Computed values

Within ωB97M-V//PBE0-D3(BJ), the gas-phase reaction Sn(iPr)4 → Sn(iPr)3 + iPr is found to have a DH_298 (bond dissociation enthalpy) of 256.6 kJ/mol, a Gibbs energy change on reaction at 298 K and 1 bar of 195 kJ/mol, a Gibbs energy change on reaction at 500 K and 1 bar of 152 kJ/mol and a Gibbs energy change on reaction at 700 K and 1 bar of 109 kJ/mol.
the gas-phase reaction Ga(iBu)3 → Ga(iBu)2 + iBu was studied in ωB97M(2)//PBE0-D3(BJ) (remark: not checked against measurements), where its DH_298 (bond dissociation enthalpy) equals 311.0 kJ/mol.
the gas-phase reaction AlMe3(OH2) → AlMe3 + H2O was studied in ωB97M-V//PBE0-D3(BJ) (remark: this method missed its lab check), where its DH_298 (bond dissociation enthalpy) equals 65.3 kJ/mol, its Gibbs energy change on reaction at 298 K and 1 bar equals 26 kJ/mol, its Gibbs energy change on reaction at 500 K and 1 bar equals 0.0 kJ/mol and its Gibbs energy change on reaction at 700 K and 1 bar equals -24 kJ/mol.
Within ωB97M(2)//PBE0-D3(BJ), the gas-phase reaction WF3 → WF2 + F (remark: spin-orbit coupling is treated only roughly; a ground state's spin is unsure) is found to have a DH_298 (bond dissociation enthalpy) of 516.9 kJ/mol.
Within PBE0-D3(BJ), the gas-phase reaction CuBr → Cu + Br is found to have a DH_298 (bond dissociation enthalpy) of 313.6 kJ/mol and an entropy change of the reaction at 298 K and 1 bar of 93 J/(mol K).
the gas-phase reaction Rh(iPr-amd)(CO)2 → Rh(iPr-amd)(CO) + CO (iPr-amd: N,N'-diisopropylacetamidinato) was studied in ωB97M-V//PBE0-D3(BJ) (remark: not checked against measurements), where its DH_298 (bond dissociation enthalpy) equals 200.5 kJ/mol, its Gibbs energy change on reaction at 298 K and 1 bar equals 154 kJ/mol, its Gibbs energy change on reaction at 500 K and 1 bar equals 121 kJ/mol and its Gibbs energy change on reaction at 700 K and 1 bar equals 88 kJ/mol.
Within ωB97M(2)//PBE0-D3(BJ), the gas-phase reaction In(triaz) → In + triaz (triaz: 1,3-diisopropyltriazenido) (remark: not checked against measurements; spin-orbit coupling is treated only roughly) is found to have a DH_298 (bond dissociation enthalpy) of 308.2 kJ/mol.
Within PBE0-D3(BJ), the gas-phase reaction TiF4(thf) → TiF4 + THF (thf: tetrahydrofuran) (remark: not checked against measurements) is found to have a DH_298 (bond dissociation enthalpy) of 62.0 kJ/mol and an entropy change of the reaction at 298 K and 1 bar of 153 J/(mol K).
the gas-phase reaction HfCp2Br2 → HfCp2Br + Br was studied in r2SCAN-D4//PBE0-D3(BJ) (remark: not checked against measurements), where its DH_298 (bond dissociation enthalpy) equals 377.0 kJ/mol.
the gas-phase reaction Ru(EtCp)(dmpd) → Ru(EtCp) + dmpd (dmpd: 2,4-dimethylpentadienyl) was studied in ωB97M(2)//PBE0-D3(BJ) (remark: not checked against measurements; far from the other functionals), where its DH_298 (bond dissociation enthalpy) equals 561.2 kJ/mol.
Within ωB97M-V//PBE0-D3(BJ), the gas-phase reaction WI5 → WI4 + I (remark: unsure, as CCSD(T) disagrees) is found to have a DH_298 (bond dissociation enthalpy) of 85.8 kJ/mol, a Gibbs energy change on reaction at 298 K and 1 bar of 50 kJ/mol, a Gibbs energy change on reaction at 500 K and 1 bar of 25 kJ/mol and a Gibbs energy change on reaction at 700 K and 1 bar of 0.0 kJ/mol.
the gas-phase reaction Fe(C6H6)(C4H6) → Fe(C6H6) + butadiene (C4H6: butadiene) was studied in ωB97M(2)//PBE0-D3(BJ) (remark: not checked against measurements; the functionals disagree widely; far from the other functionals), where its DH_298 (bond dissociation enthalpy) equals 407.0 kJ/mol.
Within ωB97M-V//PBE0-D3(BJ), the gas-phase reaction CoCp(CO)(PH3) → CoCp(PH3) + CO (remark: this method missed its lab check; unsure, as CCSD(T) disagrees) is found to have a DH_298 (bond dissociation enthalpy) of 104.6 kJ/mol, a Gibbs energy change on reaction at 298 K and 1 bar of 53 kJ/mol, a Gibbs energy change on reaction at 500 K and 1 bar of 18 kJ/mol and a Gibbs energy change on reaction at 700 K and 1 bar of -17 kJ/mol.
Within PBE0-D3(BJ), the gas-phase reaction W(tBu)F5 → WF5 + tBu is found to have a DH_298 (bond dissociation enthalpy) of 160.4 kJ/mol and an entropy change of the reaction at 298 K and 1 bar of 220 J/(mol K).
the gas-phase reaction Ti(NMe2)3(OPh) → Ti(NMe2)3 + OPh was studied in PBE0-D3(BJ) (remark: not checked against measurements), where its DH_298 (bond dissociation enthalpy) equals 370.4 kJ/mol and its entropy change of the reaction at 298 K and 1 bar equals 181 J/(mol K).
Within CCSD(T)//PBE0-D3(BJ), the gas-phase reaction SiF3(NH2) → SiF2(NH2) + F is found to have a DH_298 (bond dissociation enthalpy) of 686.9 kJ/mol.
the gas-phase reaction VO(OH)3 → VO(OH)2 + OH was studied in ωB97M(2)//PBE0-D3(BJ) (remark: not checked against measurements), where its DH_298 (bond dissociation enthalpy) equals 413.1 kJ/mol.
Within PBE0-D3(BJ), the gas-phase reaction AlF3(NH2Me) → AlF3 + MeNH2 (remark: this method missed its lab check) is found to have a DH_298 (bond dissociation enthalpy) of 180.8 kJ/mol and an entropy change of the reaction at 298 K and 1 bar of 149 J/(mol K).
Within ωB97M-V//PBE0-D3(BJ), the gas-phase reaction Ir(dmp)3 → Ir(dmp)2 + dmp (dmp: 3-dimethylaminopropyl) (remark: not checked against measurements) is found to have a DH_298 (bond dissociation enthalpy) of 290.9 kJ/mol, a Gibbs energy change on reaction at 298 K and 1 bar of 214 kJ/mol, a Gibbs energy change on reaction at 500 K and 1 bar of 163 kJ/mol and a Gibbs energy change on reaction at 700 K and 1 bar of 112 kJ/mol.
the gas-phase reaction GeMe(OMe)3 → GeMe(OMe)2 + OMe was studied in PBE0-D3(BJ) (remark: not checked against measurements), where its DH_298 (bond dissociation enthalpy) equals 361.9 kJ/mol and its entropy change of the reaction at 298 K and 1 bar equals 179 J/(mol K).
Within PBE0-D3(BJ), the gas-phase reaction MoCl2(NH2)3 → MoCl(NH2)3 + Cl (remark: a ground state's spin is unsure) is found to have a DH_298 (bond dissociation enthalpy) of 327.5 kJ/mol and an entropy change of the reaction at 298 K and 1 bar of 158 J/(mol K).
the gas-phase reaction Al(Me-amd)3 → Al(Me-amd)2 + Me-amd (Me-amd: N,N'-dimethylacetamidinato) was studied in ωB97M-V//PBE0-D3(BJ) (remark: not checked against measurements), where its DH_298 (bond dissociation enthalpy) equals 473.9 kJ/mol, its Gibbs energy change on reaction at 298 K and 1 bar equals 416 kJ/mol, its Gibbs energy change on reaction at 500 K and 1 bar equals 373 kJ/mol and its Gibbs energy change on reaction at 700 K and 1 bar equals 329 kJ/mol.
the gas-phase reaction P(OtBu)3 → P(OtBu)2 + OtBu was studied in r2SCAN-D4//PBE0-D3(BJ) (remark: not checked against measurements), where its DH_298 (bond dissociation enthalpy) equals 351.1 kJ/mol.
Within CCSD(T)//PBE0-D3(BJ), the gas-phase reaction CdCl2 → CdCl + Cl is found to have a DH_298 (bond dissociation enthalpy) of 374.1 kJ/mol.